Computed values

Crystal	Space group	Case	Theory	Remark	Result
Ti2TaMoSi4	Pmm2	-1.5% biaxial strain in the (001) plane	LDA	-	density of states within about 0.2 eV of the Fermi level 0.476 states/eV per atom
hafnium titanium tantalum silicide (HfTi2TaSi4)	Pmmm	external pressure of 16 GPa	PBE	-	density of states within about 0.2 eV of the Fermi level 0.497 states/eV per atom
Lu-Y-Co compound LuYCo4	F-43m	FM state	PBEsol	-	density of states within about 0.2 eV of the Fermi level 1.207 states/eV per atom; spin polarisation near the Fermi level -68.93 %; largest spin moment on one atom 1.142 μB
NiSi2	Fm-3m	+3% biaxial strain in the (110) plane	PBEsol	-	density of states within about 0.2 eV of the Fermi level 0.319 states/eV per atom; mean Fermi velocity 6.437 10⁵ m/s; mean in-plane stress, positive in tension 7.064 GPa
Cr2CN	P-6m2	-	PBEsol	-	density of states within about 0.2 eV of the Fermi level 0.486 states/eV per atom
Mn6RuPdN2	P4/mmm	+1.5% biaxial strain in the (001) plane, other dimensions held	PBEsol	doubtful	density of states within about 0.2 eV of the Fermi level 0.798 states/eV per atom; spin polarisation near the Fermi level 13.69 %; largest spin moment on one atom 3.290 μB
CSi7	R3	uniaxial strain ∥ [11-20]: -0.5%	PBEsol	-	density of states within about 0.2 eV of the Fermi level 0.145 states/eV per atom; energy relative to the unstrained cell 0.199 meV/atom; uniaxial stress, positive in tension -0.809 GPa
HfPtSe4	C2/m	-2.4% biaxial strain in the (100) plane, other dimensions held	r2SCAN+D3(BJ)	-	density of states within about 0.2 eV of the Fermi level 0.069 states/eV per atom; energy relative to the unstrained cell 12.51 meV/atom; mean in-plane stress, positive in tension -3.561 GPa
Hf2NP	R-3m	-	r2SCAN+rVV10	-	density of states within about 0.2 eV of the Fermi level 0.196 states/eV per atom; mean Fermi velocity 4.336 10⁵ m/s
titanium niobium carbide (TiNbC2)	P4/mmm	-	PBEsol	-	density of states within about 0.2 eV of the Fermi level 0.324 states/eV per atom; mean Fermi velocity 6.338 10⁵ m/s
bismuth ruthenium oxide (BiRuO3)	R3c	uniaxial strain ∥ [0001]: -1.2%	PBEsol	-	density of states within about 0.2 eV of the Fermi level 0.600 states/eV per atom; energy relative to the unstrained cell 1.017 meV/atom; uniaxial stress, positive in tension -2.127 GPa
hafnium vanadium boride (HfVB2)	Pmn2_1	+1.5% [001]/[010] shear strain	LDA	-	density of states within about 0.2 eV of the Fermi level 0.414 states/eV per atom
hexagonal close-packed Ru	-	-	revPBE+SOC	-	density of states within about 0.2 eV of the Fermi level 0.792 states/eV per atom; mean Fermi velocity 6.977 10⁵ m/s
Ta2AuPd	Pmmm	-	PBE	-	density of states within about 0.2 eV of the Fermi level 0.616 states/eV per atom; mean Fermi velocity 5.505 10⁵ m/s
Co-Cu compound CoCu	Cmmm	external pressure of 20 GPa	r2SCAN	-	density of states within about 0.2 eV of the Fermi level 0.676 states/eV per atom; mean Fermi velocity 4.298 10⁵ m/s; spin polarisation near the Fermi level -59.84 %; largest spin moment on one atom 1.767 μB
Cu-Zr compound CuZr	Cm	-	PBE	-	density of states within about 0.2 eV of the Fermi level 1.037 states/eV per atom
ruthenium molybdenum silicide (RuMo2Si6)	P-3m1	external pressure of 3 GPa	WC	-	density of states within about 0.2 eV of the Fermi level 0.539 states/eV per atom
Ti2Ba2N3F3	Cm	(010) in-plane biaxial strain of +2.4%	PBE	-	density of states within about 0.2 eV of the Fermi level 0.255 states/eV per atom; energy relative to the unstrained cell 6.716 meV/atom; mean in-plane stress, positive in tension 2.913 GPa
Ti4CN3	Cmmm	-	r2SCAN	-	density of states within about 0.2 eV of the Fermi level 0.357 states/eV per atom
ordered Sn0.5Ge0.5Te	Pmn2_1	-	LDA	-	density of states within about 0.2 eV of the Fermi level 0.075 states/eV per atom
strontium niobium carbide (SrNb2C2)	P2/m	(001) in-plane biaxial strain of -1%	r2SCAN	-	density of states within about 0.2 eV of the Fermi level 0.491 states/eV per atom; energy relative to the unstrained cell 2.364 meV/atom; mean in-plane stress, positive in tension -2.014 GPa
lutetium titanium aluminum oxide (LuTiAl2O6)	P4/mmm	-	PBEsol	-	density of states within about 0.2 eV of the Fermi level 0.291 states/eV per atom; spin polarisation near the Fermi level 99.90 %; largest spin moment on one atom 0.977 μB
MnP-type VAs	-	+3% (010) biaxial strain, out-of-plane dimension fixed	PBE	-	density of states within about 0.2 eV of the Fermi level 0.684 states/eV per atom; energy relative to the unstrained cell 27.72 meV/atom; mean in-plane stress, positive in tension 8.925 GPa
cobalt palladium silicide (Co3PdSi4)	R3	-	WC	-	density of states within about 0.2 eV of the Fermi level 0.433 states/eV per atom
LiMnS2	R-3m	-2.25% biaxial strain in the (10-10) plane	PBEsol	not the ground state	density of states within about 0.2 eV of the Fermi level 0.457 states/eV per atom; mean Fermi velocity 3.223 10⁵ m/s; spin polarisation near the Fermi level 70.49 %; largest spin moment on one atom 3.666 μB
Hf2CO2	I4/mmm	-	PBE+D3(BJ)	doubtful	density of states within about 0.2 eV of the Fermi level 0.051 states/eV per atom
W-Al compound WAl2	Cmmm	-	RPBE	-	density of states within about 0.2 eV of the Fermi level 0.655 states/eV per atom
zirconium tantalum silicide (ZrTaSi2)	Amm2	-	PBE	-	density of states within about 0.2 eV of the Fermi level 0.455 states/eV per atom; mean Fermi velocity 4.937 10⁵ m/s
Ag	Im-3m	-	SCC-DFTB (tight binding)	-	density of states within about 0.2 eV of the Fermi level 0.350 states/eV per atom; mean Fermi velocity 11.49 10⁵ m/s; energy relative to the fcc structure 17.61 meV/atom
TaHfSi2	P21/m	-	PBEsol	-	density of states within about 0.2 eV of the Fermi level 0.414 states/eV per atom
CoNi3Si4	Pm	+2% biaxial strain in the (100) plane	PBEsol	-	density of states within about 0.2 eV of the Fermi level 0.282 states/eV per atom; energy relative to the unstrained cell 6.755 meV/atom; mean in-plane stress, positive in tension 4.843 GPa
ruthenium nickel tin silicide (RuNiSnSi)	Pmn2_1	(100) in-plane biaxial strain of +1.6%	PBE	-	density of states within about 0.2 eV of the Fermi level 0.460 states/eV per atom; mean in-plane stress, positive in tension 1.952 GPa